compound; symmetry; method; result
Cu2HgSnTe2Se2; C2, monoclinic; r2SCAN+rVV10; "rms vibrational amplitude of Cu in the a direction at 298 K 0.145 Å; rms displacement of Cu along the b axis at 298 K 0.140 Å; Cu c-axis RMS displacement at 298 K 0.139 Å; rms vibrational amplitude of Hg in the a direction at 298 K 0.145 Å; rms displacement of Hg along the b axis at 298 K 0.159 Å; Hg c-axis RMS displacement at 298 K 0.162 Å"
CdZn4Te4Se; Imm2, orthorhombic; r2SCAN+rVV10; "rms vibrational amplitude of Cd in the a direction at 298 K 0.138 Å; rms displacement of Cd along the b axis at 298 K 0.136 Å; Cd c-axis RMS displacement at 298 K 0.133 Å; rms vibrational amplitude of Zn in the a direction at 298 K 0.126 Å; rms displacement of Zn along the b axis at 298 K 0.124 Å; Zn c-axis RMS displacement at 298 K 0.128 Å"
MgMnTe2; P-4m2; r2SCAN+rVV10; "Mg c-axis RMS displacement at 298 K 0.156 Å; u_rms of Mg perpendicular to c at 298 K 0.147 Å; Mn c-axis RMS displacement at 298 K 0.150 Å; u_rms of Mn perpendicular to c at 298 K 0.144 Å; Te c-axis RMS displacement at 298 K 0.144 Å; u_rms of Te perpendicular to c at 298 K 0.134 Å"
MgSe; R3m, rhombohedral; r2SCAN+rVV10; "Mg c-axis RMS displacement at 298 K 0.129 Å; u_rms of Mg perpendicular to c at 298 K 0.124 Å; Se c-axis RMS displacement at 298 K 0.118 Å; u_rms of Se perpendicular to c at 298 K 0.116 Å"